DFT results

transition-state theory with Eckart tunneling on PW6B95-D3(BJ)//ωB97X-D3(BJ) predicts that the homogeneous gas-phase silylation step Nb(CH3)3Cl2 + Si2H6 → Nb(SiH3)(CH3)2Cl2 + SiH3CH3 (remark: not checked against measurements) has a log₁₀ of the rate coefficient in cm³ molecule⁻¹ s⁻¹ at 100 °C in the high-pressure limit of -31.4, a log₁₀ of the rate coefficient in cm³ molecule⁻¹ s⁻¹ at 200 °C in the high-pressure limit of -28.2, a log₁₀ of the rate coefficient in cm³ molecule⁻¹ s⁻¹ at 300 °C in the high-pressure limit of -26.1 and a log₁₀ of the rate coefficient in cm³ molecule⁻¹ s⁻¹ at 400 °C in the high-pressure limit of -24.6.
transition-state theory with Eckart tunneling on r²SCAN-D4//ωB97X-D3(BJ) predicts that the gas-phase protolysis SiHCl2OCH3 + CH3OH → SiCl2(OCH3)2 + H2 (remark: the same calculation in ωB97M-V missed its lab check on rates) has a log₁₀ of the rate coefficient in cm³ molecule⁻¹ s⁻¹ at 100 °C in the high-pressure limit of -28.8, a log₁₀ of the rate coefficient in cm³ molecule⁻¹ s⁻¹ at 200 °C in the high-pressure limit of -26.0, a log₁₀ of the rate coefficient in cm³ molecule⁻¹ s⁻¹ at 300 °C in the high-pressure limit of -24.0 and a log₁₀ of the rate coefficient in cm³ molecule⁻¹ s⁻¹ at 400 °C in the high-pressure limit of -22.6.
transition-state theory with Eckart tunneling on PBE0-D3(BJ)//ωB97X-D3(BJ) predicts that the gas-phase ligand exchange Ni(CH2CHCH2)Cp + SiF4 → NiCpF + SiF3CH2CHCH2 (remark: not checked against measurements; needs a change of spin, so may be far slower; another path, which needs no crossing of spins, may set the rate) has a decadic logarithm of the infinite-pressure rate coefficient in cm³ s⁻¹ molecule⁻¹ for the triplet route at 100 °C of -26.8, a decadic logarithm of the infinite-pressure rate coefficient in cm³ s⁻¹ molecule⁻¹ for the triplet route at 200 °C of -24.0, a decadic logarithm of the infinite-pressure rate coefficient in cm³ s⁻¹ molecule⁻¹ for the triplet route at 300 °C of -22.2 and a decadic logarithm of the infinite-pressure rate coefficient in cm³ s⁻¹ molecule⁻¹ for the triplet route at 400 °C of -20.9.
transition-state theory with Eckart tunneling on PBE0-D3(BJ)//ωB97X-D3(BJ) predicts that the gas-phase reaction MoH2Cp2 + HOSiH2OSiH2OH → MoH(OSiH2OSiH2OH)Cp2 + H2 (path: direct proton transfer from the second OH; second reactant: a molecular model of a pair of neighbouring silanols; surface modeled: silica) (remark: not checked against measurements) has a log₁₀ of the rate coefficient in cm³ molecule⁻¹ s⁻¹ at 100 °C in the high-pressure limit of -38.0, a log₁₀ of the rate coefficient in cm³ molecule⁻¹ s⁻¹ at 200 °C in the high-pressure limit of -33.4, a log₁₀ of the rate coefficient in cm³ molecule⁻¹ s⁻¹ at 300 °C in the high-pressure limit of -30.4 and a log₁₀ of the rate coefficient in cm³ molecule⁻¹ s⁻¹ at 400 °C in the high-pressure limit of -28.3.